Relaxed structures from a DFT study of Cr at the coincidence interface of Ir(111) with Ti-terminated TiN(111)

They can include metastable forms and reference structures, such as a clean host or a free molecule. Learned potentials proposed many of the starting structures, and made any amorphous part.

A periodic cell (CrIr95N39Ti52, net moment 1.6 μB), relaxed in r2SCAN with the first 42 atoms held:
187
Lattice="10.8748 0 0 -5.4374 9.4178 0 5.4374 -3.1393 22.7769" pbc="T T T"
N 8.325 -2.415 18.509
N 11.258 -1.698 18.538
N 14.237 -1.001 18.509
N 6.295 -0.256 18.518
N 9.211 0.513 18.538
N 12.149 1.181 18.538
N 10.056 3.412 18.509
N 2.066 4.091 18.518
N 7.945 5.579 18.518
N -0.002 6.277 18.484
N 4.222 1.892 18.575
N 7.121 2.71 18.575
N 4.963 4.812 18.575
Ti 12.946 -2.128 19.702
Ti 5.066 -1.48 19.694
Ti 7.995 -0.733 19.702
Ti 10.873 -0.001 19.678
Ti 2.955 0.66 19.691
Ti 5.984 1.402 19.691
Ti 8.822 2.229 19.691
Ti 11.678 2.857 19.702
Ti 3.658 3.531 19.691
Ti 6.664 4.481 19.691
Ti 9.62 5.127 19.694
Ti 1.621 5.767 19.694
Ti 4.53 6.526 19.691
Ir 9.544 -0.803 21.832
Ir 12.232 -0.751 21.832
Ir 10.843 1.551 21.832
Ir -0.002 6.277 21.841
Ir 4.015 -0.765 21.875
Ir 6.721 -0.771 21.879
Ir 8.104 1.493 21.891
Ir 2.676 1.65 21.891
Ir 9.526 3.86 21.875
Ir 1.407 3.979 21.879
Ir 8.178 6.206 21.879
Ir 2.766 6.319 21.875
Ir 5.526 6.272 21.891
Ir 5.365 1.597 22.014
Ir 6.806 3.848 22.014
Ir 4.136 3.97 22.014
Ir -0.025 1.556 1.379
Ir 2.701 1.568 1.371
Ir 5.458 1.568 1.366
Ir 8.161 1.554 1.368
Ir -1.402 3.922 1.409
Ir 1.319 3.896 1.398
Ir 4.063 3.901 1.365
Ir 6.778 3.942 1.369
Ir 2.738 6.24 1.407
Ir -2.725 6.326 1.403
Ir -0.001 6.278 1.443
Ir 5.441 6.291 1.37
Ir 1.397 8.612 1.401
Ir 4.095 8.619 1.381
Ir -4.081 8.657 1.38
Ir -1.341 8.669 1.405
Ir 1.353 0.793 3.594
Ir 4.076 0.801 3.6
Ir 6.795 0.783 3.598
Ir 9.509 0.777 3.593
Ir -0.028 3.133 3.591
Ir 2.713 3.132 3.599
Ir 5.439 3.141 3.581
Ir 8.136 3.134 3.599
Ir -1.374 5.497 3.612
Ir 1.361 5.478 3.612
Ir 4.086 5.478 3.6
Ir 6.792 5.496 3.597
Ir 2.733 7.833 3.6
Ir 5.442 7.848 3.594
Ir -2.72 7.864 3.593
Ir 0.004 7.858 3.612
Ir 2.717 0.016 5.832
Ir 5.447 0.009 5.816
Ir 8.168 0.005 5.815
Ir 10.876 0.002 5.821
Ir 1.361 2.332 5.825
Ir 4.068 2.338 5.837
Ir 6.792 2.362 5.817
Ir 9.51 2.356 5.812
Ir -0.011 4.694 5.803
Ir 2.713 4.678 5.818
Ir 5.424 4.702 5.82
Ir 8.134 4.721 5.816
Ir -1.371 7.078 5.801
Ir 1.365 7.057 5.804
Ir 4.077 7.057 5.821
Ir 6.784 7.078 5.812
Ir 6.832 -0.786 8.004
Ir 9.528 -0.807 8.044
Ir 4.104 -0.743 8.009
Ir 12.248 -0.744 8.042
Ir 5.448 1.577 8.026
Ir 8.143 1.581 8.041
Ir 10.85 1.566 8.039
Ir 1.343 3.867 8.007
Ir 4.061 3.877 8.028
Ir 6.767 3.933 8.03
Ir 9.475 3.94 8.01
Ir 2.716 6.223 8.013
Ir -0.007 6.278 7.969
Ir 5.423 6.261 8.042
Ir 8.129 6.321 8.004
Cr 2.727 1.562 8.055
Ir 1.293 5.441 10.179
Ir -1.377 5.567 10.168
Ir 0.064 7.818 10.173
Ir 1.322 0.799 10.344
Ir 4.149 0.77 10.299
Ir 6.854 0.758 10.312
Ir -0.083 3.136 10.286
Ir 2.674 3.079 10.297
Ir 5.426 3.132 10.34
Ir 8.129 3.202 10.298
Ir 4.02 5.434 10.31
Ir 6.778 5.555 10.303
Ir 2.75 7.767 10.283
Ir -2.674 7.931 10.287
Ir 9.509 0.746 10.352
Ir 5.46 7.862 10.352
Ti 4.892 -1.415 12.495
Ti 7.919 -0.665 12.493
Ti 10.874 -0.005 12.503
Ti 2.874 0.739 12.476
Ti 5.806 1.475 12.491
Ti 8.797 2.124 12.482
Ti 0.898 2.887 12.499
Ti 3.813 3.646 12.49
Ti 6.689 4.285 12.488
Ti 9.648 4.934 12.492
Ti 1.776 5.88 12.495
Ti 4.632 6.553 12.482
Ti 7.488 7.184 12.491
N 9.598 -1.185 13.644
N 12.535 -0.518 13.643
N 10.486 1.695 13.645
N 0.471 4.601 13.613
N -1.688 6.704 13.609
N 1.214 7.522 13.61
N 4.575 0.251 13.658
N 7.508 0.996 13.674
N 2.544 2.414 13.675
N 5.433 3.139 13.697
N 8.364 3.836 13.663
N 3.368 5.324 13.668
N 6.253 6.001 13.673
Ti 6.262 -0.234 14.843
Ti 2.102 4.108 14.844
Ti 7.943 5.539 14.841
Ti -0.002 6.276 14.808
Ti 11.277 -1.699 14.868
Ti 3.329 -0.978 14.85
Ti 9.201 0.498 14.866
Ti 12.142 1.196 14.864
Ti 4.185 1.924 14.857
Ti 7.11 2.665 14.857
Ti 10.051 3.372 14.855
Ti 5.009 4.826 14.86
Ti 2.925 7.02 14.854
N 12.956 -2.187 16.085
N 5.014 -1.454 16.072
N 7.939 -0.712 16.085
N 10.873 -0.002 16.091
N 2.933 0.709 16.097
N 5.856 1.451 16.11
N 8.79 2.184 16.097
N 11.725 2.895 16.085
N 3.765 3.615 16.11
N 6.686 4.345 16.11
N 9.623 5.069 16.073
N 1.669 5.799 16.074
N 4.585 6.519 16.098
Ti 6.684 -1.928 17.324
Ti 9.605 -1.2 17.316
Ti 12.545 -0.501 17.316
Ti 4.609 0.23 17.341
Ti 7.542 0.976 17.329
Ti 10.47 1.695 17.316
Ti 2.508 2.394 17.33
Ti 8.365 3.875 17.34
Ti 0.425 4.588 17.325
Ti 3.333 5.306 17.34
Ti 6.256 6.042 17.33
Ti 9.197 6.75 17.324
Ti 5.436 3.137 17.376

A periodic cell (CrIr95N39Ti52, net moment 1.7 μB), relaxed in r2SCAN with the first 42 atoms held:
187
Lattice="10.8748 0 0 -5.4374 9.4178 0 5.4374 -3.1393 22.7769" pbc="T T T"
N 8.325 -2.415 18.509
N 11.258 -1.698 18.538
N 14.237 -1.001 18.509
N 6.295 -0.256 18.518
N 9.211 0.513 18.538
N 12.149 1.181 18.538
N 10.056 3.412 18.509
N 2.066 4.091 18.518
N 7.945 5.579 18.518
N -0.002 6.277 18.484
N 4.222 1.892 18.575
N 7.121 2.71 18.575
N 4.963 4.812 18.575
Ti 12.946 -2.128 19.702
Ti 5.066 -1.48 19.694
Ti 7.995 -0.733 19.702
Ti 10.873 -0.001 19.678
Ti 2.955 0.66 19.691
Ti 5.984 1.402 19.691
Ti 8.822 2.229 19.691
Ti 11.678 2.857 19.702
Ti 3.658 3.531 19.691
Ti 6.664 4.481 19.691
Ti 9.62 5.127 19.694
Ti 1.621 5.767 19.694
Ti 4.53 6.526 19.691
Ir 9.544 -0.803 21.832
Ir 12.232 -0.751 21.832
Ir 10.843 1.551 21.832
Ir -0.002 6.277 21.841
Ir 4.015 -0.765 21.875
Ir 6.721 -0.771 21.879
Ir 8.104 1.493 21.891
Ir 2.676 1.65 21.891
Ir 9.526 3.86 21.875
Ir 1.407 3.979 21.879
Ir 8.178 6.206 21.879
Ir 2.766 6.319 21.875
Ir 5.526 6.272 21.891
Ir 5.365 1.597 22.014
Ir 6.806 3.848 22.014
Ir 4.136 3.97 22.014
Ir -0.026 1.561 1.379
Ir 2.699 1.57 1.37
Ir 5.46 1.57 1.369
Ir 8.16 1.559 1.366
Ir -1.407 3.925 1.406
Ir 1.316 3.9 1.4
Ir 4.064 3.905 1.37
Ir 6.78 3.947 1.367
Ir 2.737 6.244 1.405
Ir -2.727 6.327 1.401
Ir -0.003 6.281 1.443
Ir 5.442 6.294 1.368
Ir 1.397 8.614 1.399
Ir 4.094 8.622 1.384
Ir -4.082 8.659 1.379
Ir -1.342 8.67 1.406
Ir 1.355 0.799 3.582
Ir 4.077 0.804 3.6
Ir 6.792 0.791 3.587
Ir 9.507 0.778 3.594
Ir -0.024 3.133 3.602
Ir 2.711 3.141 3.598
Ir 5.433 3.142 3.594
Ir 8.136 3.137 3.6
Ir -1.375 5.501 3.611
Ir 1.361 5.486 3.611
Ir 4.087 5.478 3.586
Ir 6.789 5.501 3.598
Ir 2.734 7.84 3.602
Ir -2.724 7.873 3.602
Ir 0.006 7.861 3.611
Ir 5.438 7.853 3.595
Ir 2.711 0.009 5.815
Ir 5.455 0.014 5.812
Ir 8.176 0.004 5.824
Ir 10.857 0 5.835
Ir 1.349 2.34 5.813
Ir 4.077 2.351 5.825
Ir 6.796 2.363 5.817
Ir 9.507 2.355 5.818
Ir -0.011 4.705 5.804
Ir 2.716 4.697 5.81
Ir 5.421 4.718 5.82
Ir 8.131 4.726 5.815
Ir -1.37 7.085 5.805
Ir 1.371 7.07 5.804
Ir 4.074 7.079 5.832
Ir 6.772 7.084 5.818
Ir 6.858 -0.779 8.003
Ir 12.218 -0.758 8.043
Ir 4.11 -0.75 8.01
Ir 2.722 1.574 8.044
Ir 5.459 1.585 8.03
Ir 8.152 1.582 8.039
Ir 10.838 1.567 8.042
Ir 1.333 3.897 8.005
Ir 4.072 3.911 8.03
Ir 6.772 3.942 8.03
Ir 9.47 3.95 8.01
Ir 2.72 6.247 8.005
Ir -0.005 6.288 7.968
Ir 5.417 6.284 8.04
Ir 8.124 6.324 8.005
Cr 9.524 -0.796 8.055
Ir 1.29 5.459 10.175
Ir -1.379 5.577 10.169
Ir 0.064 7.832 10.17
Ir 1.312 0.803 10.347
Ir 4.146 0.778 10.302
Ir 6.86 0.766 10.302
Ir 9.506 0.757 10.33
Ir 2.66 3.111 10.306
Ir 5.434 3.149 10.341
Ir -0.096 3.155 10.295
Ir 8.128 3.218 10.307
Ir 4.022 5.459 10.298
Ir 6.778 5.564 10.312
Ir 2.755 7.783 10.274
Ir -2.674 7.932 10.294
Ir 5.466 7.871 10.349
Ti 4.892 -1.417 12.494
Ti 7.919 -0.664 12.493
Ti 10.873 -0.011 12.508
Ti 2.877 0.724 12.48
Ti 5.804 1.472 12.488
Ti 8.801 2.121 12.477
Ti 0.901 2.88 12.495
Ti 3.814 3.64 12.489
Ti 6.691 4.283 12.491
Ti 9.646 4.93 12.491
Ti 1.773 5.868 12.499
Ti 4.63 6.547 12.488
Ti 7.49 7.179 12.494
N 9.596 -1.189 13.645
N 12.534 -0.522 13.645
N 10.486 1.689 13.644
N 0.472 4.596 13.611
N -1.688 6.7 13.611
N 1.215 7.516 13.605
N 4.576 0.247 13.662
N 7.508 0.993 13.671
N 2.546 2.407 13.673
N 5.437 3.133 13.697
N 8.365 3.83 13.664
N 3.37 5.317 13.667
N 6.254 5.998 13.676
Ti 6.262 -0.239 14.841
Ti 2.103 4.103 14.845
Ti 7.943 5.535 14.843
Ti -0.002 6.272 14.808
Ti 11.276 -1.702 14.867
Ti 3.329 -0.983 14.852
Ti 9.201 0.494 14.865
Ti 12.141 1.192 14.866
Ti 4.187 1.92 14.859
Ti 7.112 2.66 14.857
Ti 10.053 3.368 14.852
Ti 5.011 4.822 14.859
Ti 2.924 7.016 14.852
N 12.956 -2.19 16.086
N 5.014 -1.457 16.073
N 7.939 -0.715 16.085
N 10.873 -0.004 16.091
N 2.933 0.707 16.098
N 5.858 1.448 16.11
N 8.79 2.181 16.097
N 11.725 2.893 16.086
N 3.766 3.613 16.111
N 6.686 4.342 16.111
N 9.623 5.066 16.073
N 1.669 5.796 16.073
N 4.584 6.517 16.098
Ti 6.684 -1.929 17.324
Ti 9.605 -1.201 17.316
Ti 12.545 -0.502 17.317
Ti 4.609 0.229 17.34
Ti 7.542 0.975 17.33
Ti 10.469 1.694 17.315
Ti 2.509 2.393 17.33
Ti 8.366 3.874 17.34
Ti 0.425 4.587 17.325
Ti 3.333 5.305 17.34
Ti 6.257 6.041 17.331
Ti 9.198 6.749 17.326
Ti 5.436 3.137 17.377

A periodic cell (CrIr95N39Ti52, net moment 2.3 μB), relaxed in r2SCAN with the first 42 atoms held:
187
Lattice="10.8748 0 0 -5.4374 9.4178 0 5.4374 -3.1393 22.7769" pbc="T T T"
N 8.325 -2.415 18.509
N 11.258 -1.698 18.538
N 14.237 -1.001 18.509
N 6.295 -0.256 18.518
N 9.211 0.513 18.538
N 12.149 1.181 18.538
N 10.056 3.412 18.509
N 2.066 4.091 18.518
N 7.945 5.579 18.518
N -0.002 6.277 18.484
N 4.222 1.892 18.575
N 7.121 2.71 18.575
N 4.963 4.812 18.575
Ti 12.946 -2.128 19.702
Ti 5.066 -1.48 19.694
Ti 7.995 -0.733 19.702
Ti 10.873 -0.001 19.678
Ti 2.955 0.66 19.691
Ti 5.984 1.402 19.691
Ti 8.822 2.229 19.691
Ti 11.678 2.857 19.702
Ti 3.658 3.531 19.691
Ti 6.664 4.481 19.691
Ti 9.62 5.127 19.694
Ti 1.621 5.767 19.694
Ti 4.53 6.526 19.691
Ir 9.544 -0.803 21.832
Ir 12.232 -0.751 21.832
Ir 10.843 1.551 21.832
Ir -0.002 6.277 21.841
Ir 4.015 -0.765 21.875
Ir 6.721 -0.771 21.879
Ir 8.104 1.493 21.891
Ir 2.676 1.65 21.891
Ir 9.526 3.86 21.875
Ir 1.407 3.979 21.879
Ir 8.178 6.206 21.879
Ir 2.766 6.319 21.875
Ir 5.526 6.272 21.891
Ir 5.365 1.597 22.014
Ir 6.806 3.848 22.014
Ir 4.136 3.97 22.014
Ir -0.027 1.565 1.379
Ir 2.699 1.575 1.367
Ir 5.457 1.576 1.365
Ir 8.159 1.563 1.367
Ir -1.408 3.929 1.405
Ir 1.317 3.903 1.4
Ir 4.062 3.907 1.367
Ir 6.778 3.949 1.366
Ir 2.737 6.247 1.405
Ir -2.728 6.33 1.406
Ir -0.003 6.284 1.442
Ir 5.439 6.297 1.369
Ir 1.395 8.618 1.399
Ir 4.093 8.626 1.38
Ir -4.083 8.664 1.379
Ir -1.343 8.676 1.404
Ir 1.347 0.805 3.589
Ir 4.076 0.812 3.595
Ir 6.795 0.794 3.596
Ir 9.505 0.788 3.592
Ir -0.026 3.142 3.599
Ir 2.71 3.147 3.599
Ir 5.431 3.149 3.592
Ir 8.134 3.144 3.599
Ir -1.378 5.508 3.607
Ir 1.358 5.492 3.608
Ir 4.082 5.492 3.597
Ir 6.789 5.508 3.594
Ir 2.729 7.846 3.599
Ir -2.725 7.88 3.598
Ir 0.003 7.868 3.608
Ir 5.437 7.859 3.59
Ir 2.712 0.01 5.799
Ir 5.447 0.023 5.812
Ir 8.166 0.019 5.813
Ir 10.869 0.016 5.82
Ir 1.35 2.356 5.816
Ir 4.074 2.362 5.822
Ir 6.792 2.377 5.82
Ir 9.506 2.371 5.816
Ir -0.023 4.721 5.79
Ir 2.71 4.7 5.813
Ir 5.429 4.727 5.806
Ir 8.132 4.737 5.811
Ir -1.374 7.091 5.799
Ir 1.362 7.073 5.802
Ir 4.07 7.072 5.818
Ir 6.776 7.089 5.812
Ir 6.832 -0.766 8.006
Ir 9.524 -0.789 8.05
Ir 4.102 -0.734 8.01
Ir 12.238 -0.743 8.039
Ir 5.451 1.599 8.033
Ir 8.143 1.602 8.045
Ir 10.843 1.59 8.049
Ir 1.331 3.903 8.022
Ir 4.067 3.912 8.046
Ir 6.766 3.956 8.03
Ir 9.468 3.966 8.009
Ir 2.708 6.245 8.013
Ir -0.016 6.299 7.966
Ir 5.415 6.279 8.04
Ir 8.12 6.333 8.007
Ir 2.722 1.594 8.05
Cr 2.664 3.134 10.152
Ir 1.278 5.472 10.172
Ir -1.386 5.596 10.178
Ir 0.054 7.855 10.174
Ir 4.131 0.82 10.312
Ir 6.85 0.788 10.31
Ir -0.1 3.167 10.292
Ir 5.434 3.157 10.344
Ir 8.125 3.236 10.313
Ir 3.986 5.429 10.312
Ir 6.759 5.576 10.312
Ir 2.748 7.781 10.287
Ir -2.681 7.962 10.297
Ir 9.515 0.773 10.353
Ir 1.338 0.859 10.36
Ir 5.463 7.898 10.359
Ti 4.901 -1.434 12.503
Ti 7.917 -0.674 12.495
Ti 10.869 -0.015 12.512
Ti 2.872 0.7 12.487
Ti 5.803 1.468 12.493
Ti 8.79 2.116 12.482
Ti 0.888 2.868 12.5
Ti 3.829 3.641 12.508
Ti 6.697 4.283 12.493
Ti 9.652 4.923 12.492
Ti 1.794 5.85 12.494
Ti 4.642 6.545 12.481
Ti 7.497 7.173 12.49
N 9.596 -1.194 13.647
N 10.483 1.689 13.649
N 0.475 4.589 13.615
N -1.683 6.692 13.616
N 1.221 7.505 13.609
N 12.532 -0.532 13.65
N 4.579 0.235 13.665
N 7.507 0.989 13.678
N 2.552 2.4 13.657
N 5.433 3.132 13.698
N 8.367 3.829 13.669
N 3.381 5.313 13.674
N 6.259 5.996 13.678
Ti 6.265 -0.242 14.844
Ti 2.106 4.093 14.844
Ti 7.947 5.533 14.845
Ti 0.004 6.265 14.81
Ti 11.278 -1.706 14.87
Ti 3.332 -0.991 14.858
Ti 9.199 0.492 14.869
Ti 12.148 1.194 14.86
Ti 4.184 1.913 14.858
Ti 7.109 2.659 14.86
Ti 10.05 3.365 14.857
Ti 5.014 4.819 14.865
Ti 2.93 7.008 14.851
N 12.957 -2.193 16.088
N 5.016 -1.462 16.074
N 7.94 -0.719 16.086
N 10.874 -0.005 16.091
N 2.933 0.704 16.098
N 5.856 1.446 16.111
N 8.789 2.179 16.099
N 11.727 2.89 16.087
N 3.766 3.609 16.11
N 6.688 4.341 16.113
N 9.625 5.064 16.075
N 1.672 5.791 16.074
N 4.586 6.515 16.1
Ti 6.685 -1.929 17.325
Ti 9.604 -1.203 17.319
Ti 12.545 -0.504 17.317
Ti 4.61 0.227 17.341
Ti 7.542 0.974 17.331
Ti 10.471 1.692 17.315
Ti 2.509 2.391 17.332
Ti 8.366 3.873 17.341
Ti 0.426 4.585 17.325
Ti 3.332 5.304 17.341
Ti 6.257 6.041 17.331
Ti 9.199 6.747 17.327
Ti 5.436 3.135 17.378

A slab (CrIr95N39Ti52, net moment 9.6 μB), relaxed in r2SCAN with the first 42 atoms held:
187
Lattice="10.8748 0 0 -5.4374 9.4178 0 0 0 33.45" pbc="T T F"
N 9.21 0.513 12.511
N 1.273 1.18 12.511
N 4.221 1.892 12.548
N 7.12 2.71 12.548
N -0.82 3.412 12.482
N 2.065 4.091 12.491
N 4.962 4.812 12.548
N -2.931 5.579 12.491
N -0.003 6.277 12.458
N 2.887 7.002 12.482
N 5.82 7.72 12.511
N -2.076 8.417 12.482
N 0.857 9.162 12.491
Ti 2.953 0.66 13.664
Ti 5.983 1.402 13.664
Ti 8.821 2.228 13.664
Ti 0.802 2.857 13.676
Ti 3.657 3.531 13.664
Ti 6.663 4.481 13.664
Ti -1.256 5.127 13.667
Ti 1.619 5.767 13.667
Ti 4.529 6.525 13.664
Ti -3.367 7.29 13.676
Ti -0.372 7.937 13.667
Ti 2.556 8.684 13.676
Ti 5.435 9.417 13.651
Ir -0.034 1.551 15.805
Ir -1.351 3.859 15.848
Ir -0.003 6.277 15.814
Ir 2.764 6.319 15.848
Ir 4.106 8.614 15.805
Ir -4.081 8.667 15.805
Ir -1.423 8.653 15.848
Ir 8.103 1.493 15.865
Ir 2.675 1.649 15.865
Ir 1.406 3.979 15.853
Ir -2.698 6.206 15.853
Ir 5.525 6.271 15.865
Ir 1.283 8.647 15.853
Ir 5.364 1.596 15.988
Ir 6.804 3.847 15.988
Ir 4.135 3.97 15.988
Ti 2.924 0.724 6.503
Ti 5.852 1.449 6.508
Ti 8.778 2.172 6.503
Ti 0.834 2.896 6.502
Ti 3.762 3.62 6.509
Ti 6.687 4.344 6.509
Ti -1.259 5.067 6.503
Ti 1.672 5.795 6.503
Ti 4.598 6.518 6.503
Ti -3.351 7.243 6.502
Ti -0.424 7.97 6.503
Ti 2.506 8.693 6.502
Ti 5.434 9.417 6.5
N 4.599 0.241 7.615
N 7.526 0.969 7.614
N -0.42 1.69 7.61
N 2.51 2.411 7.615
N 5.434 3.138 7.619
N 8.36 3.863 7.615
N 0.416 4.585 7.61
N 3.343 5.31 7.615
N 6.267 6.034 7.615
N -1.678 6.76 7.61
N 1.252 7.486 7.61
N 4.178 8.21 7.61
N -3.768 8.931 7.61
Ti 9.199 0.485 8.817
Ti 1.255 1.204 8.817
Ti 4.185 1.93 8.829
Ti 7.106 2.66 8.829
Ti -0.842 3.381 8.82
Ti 2.087 4.098 8.818
Ti 5.013 4.824 8.829
Ti -2.935 5.556 8.818
Ti -0.003 6.277 8.812
Ti 2.925 6.998 8.819
Ti 5.85 7.725 8.817
Ti -2.091 8.452 8.82
Ti 0.839 9.177 8.818
N 2.929 0.716 10.066
N 5.856 1.452 10.076
N 8.784 2.179 10.066
N 0.84 2.892 10.06
N 3.763 3.615 10.075
N 6.683 4.346 10.076
N -1.259 5.07 10.054
N 1.67 5.793 10.054
N 4.589 6.518 10.066
N -3.356 7.239 10.06
N -0.421 7.968 10.054
N 2.506 8.7 10.06
N 5.434 9.416 10.063
Ti 4.613 0.233 11.319
Ti 7.543 0.978 11.312
Ti -0.409 1.695 11.297
Ti 2.509 2.391 11.312
Ti 8.36 3.878 11.319
Ti 0.423 4.585 11.309
Ti 3.33 5.301 11.318
Ti 6.251 6.044 11.312
Ti -1.68 6.753 11.309
Ti 1.249 7.492 11.309
Ti 4.168 8.217 11.297
Ti -3.768 8.919 11.297
Ti 5.434 3.138 11.352
Ir 1.343 0.804 18.112
Ir 9.502 0.763 18.113
Ir 0.006 3.152 18.118
Ir -1.343 5.48 18.134
Ir 1.358 5.517 18.135
Ir 6.835 5.472 18.149
Ir -2.714 7.832 18.116
Ir -0.025 7.835 18.135
Ir 2.699 7.847 18.116
Ir 5.457 7.848 18.118
Ir 4.029 0.779 18.157
Ir 6.759 0.758 18.154
Ir 5.435 3.144 18.195
Ir 8.177 3.103 18.155
Ir 2.712 3.184 18.15
Ir 4.093 5.531 18.153
Ir 8.148 0.002 20.335
Ir -1.349 2.34 20.344
Ir 1.359 2.352 20.342
Ir 0.008 4.705 20.344
Ir -1.371 7.055 20.344
Ir 1.356 7.073 20.344
Ir 4.082 7.08 20.347
Ir 6.791 7.061 20.345
Ir -2.734 9.414 20.338
Ir 5.435 9.413 20.335
Ir 6.796 2.344 20.365
Ir 4.067 2.356 20.364
Ir -2.71 4.694 20.353
Ir 2.725 4.727 20.353
Ir 5.443 4.71 20.358
Ir -0.022 9.414 20.355
Ir -0.001 1.556 22.577
Ir 2.711 1.563 22.577
Ir 5.435 1.565 22.578
Ir 8.16 1.563 22.577
Ir -1.36 3.919 22.57
Ir 1.358 3.921 22.569
Ir 4.075 3.927 22.577
Ir 6.796 3.925 22.577
Ir -2.729 6.282 22.572
Ir -0.002 6.279 22.564
Ir 2.725 6.285 22.572
Ir 5.435 6.295 22.591
Ir -4.094 8.625 22.59
Ir -1.368 8.63 22.57
Ir 1.361 8.631 22.57
Ir 4.088 8.627 22.59
Ir 1.348 0.761 24.781
Ir 4.073 0.78 24.777
Ir 6.798 0.781 24.776
Ir 9.526 0.763 24.781
Ir 0.001 3.132 24.778
Ir 2.718 3.138 24.772
Ir 5.436 3.14 24.778
Ir 8.156 3.136 24.774
Ir -1.365 5.493 24.775
Ir 1.362 5.497 24.775
Ir 4.087 5.513 24.777
Ir 6.783 5.511 24.778
Ir -2.744 7.846 24.777
Ir -0.004 7.847 24.77
Ir 2.738 7.849 24.778
Cr 5.434 7.847 24.829
Ir 1.362 2.354 26.944
Ir 4.073 2.354 26.943
Ir 6.799 2.355 26.943
Ir 9.514 2.355 26.944
Ir 0 4.707 26.941
Ir 2.716 4.705 26.942
Ir 5.435 4.715 26.944
Ir 8.155 4.703 26.941
Ir -1.358 7.061 26.94
Ir 1.354 7.063 26.941
Ir 4.099 7.076 26.931
Ir 6.77 7.073 26.931
Ir -2.728 9.41 26.945
Ir -0.003 9.411 26.941
Ir 2.724 9.414 26.946
Ir 5.436 9.387 26.933
